DFT results

At the HSE06 on r²SCAN geometries level, the SSSF (4,2) on (0001) in SiC [P6_3mc] (6H polytype, Zhdanov notation read towards the Si face) shows a step in an electron's potential energy across the fault (going towards the cation face) of 0.000 eV.
At the HSE06 on r²SCAN geometries level, the ISF lying in the (111) plane of ZnTe [F-43m] (3% out-of-plane tensile strain, with work against the resulting constant stress counted in the energy) shows a step in an electron's potential energy across the fault (going towards the cation face) of -0.008 eV.
At the LDA on r²SCAN geometries level, the I3 (T2) stacking fault on (0001) in ZnS [P63mc] shows a step in an electron's potential energy across the fault (going towards the cation face) of -0.008 eV.
At the LDA on r²SCAN geometries level, the extrinsic stacking fault (ESF) on (111) in CdSe [F-43m] shows a step in an electron's potential energy across the fault (going towards the cation face) of 0.040 eV.
According to HSE06 on r²SCAN geometries, the (0001) intrinsic stacking fault with ...ABABCBCB... stacking in AlN [P6_3mc] has a step in an electron's potential energy across the fault (going towards the cation face) of -0.290 eV.
At the LDA on r²SCAN geometries level, the three-layer twin on (111) in InAs [F-43m] (both interfaces combined) shows a step in an electron's potential energy across the fault (going towards the cation face) of 0.015 eV.
At the HSE06 on r²SCAN geometries level, the (111) coherent twin boundary in BN [F-43m] (rotation twin, 2% biaxial tensile strain in the plane) shows a step in an electron's potential energy across the fault (going towards the cation face) of 0.056 eV.
According to PBEsol on r²SCAN geometries, the I1 stacking fault on (0001) in GaN [P63mc] (under 2% compressive biaxial strain in the plane) has a step in an electron's potential energy across the fault (going towards the cation face) of -0.063 eV.
According to PBEsol on r²SCAN geometries, the three-layer twin on (111) in BAs [F-43m] (both interfaces combined) has a step in an electron's potential energy across the fault (going towards the cation face) of -0.056 eV.
According to LDA on r²SCAN geometries, the (111) coherent twin boundary in InSb [F-43m] (rotation twin) has a step in an electron's potential energy across the fault (going towards the cation face) of -0.003 eV.
According to PBEsol on r²SCAN geometries, the coherent twin boundary on (111) in InP [F-43m] (a rotation twin) has a step in an electron's potential energy across the fault (going towards the cation face) of 0.012 eV.
According to PBEsol on r²SCAN geometries, the (0001) intrinsic stacking fault with ...ABABCBCB... stacking in CdS [P6_3mc] (εxx = εyy = −2%, with x and y in the plane) has a step in an electron's potential energy across the fault (going towards the cation face) of -0.021 eV.
According to LDA on r²SCAN geometries, the ISF lying in the (111) plane of GaSb [F-43m] (3% compressive strain normal to the plane, including the work done against the constant normal stress) has a step in an electron's potential energy across the fault (going towards the cation face) of -0.020 eV.
At the PBEsol on r²SCAN geometries level, the deformation-type intrinsic stacking fault (I2) on (0001) in ZnO [P6_3mc] (3% out-of-plane tensile strain, with work against the resulting constant stress counted in the energy) shows a step in an electron's potential energy across the fault (going towards the cation face) of -0.101 eV.
At the PBEsol on r²SCAN geometries level, the (111) coherent twin boundary in CdTe [F-43m] (rotation twin, 2% biaxial tensile strain in the plane) shows a step in an electron's potential energy across the fault (going towards the cation face) of 0.014 eV.
At the LDA on r²SCAN geometries level, the (111) coherent twin boundary in GaP [F-43m] (rotation twin) shows a step in an electron's potential energy across the fault (going towards the cation face) of -0.010 eV.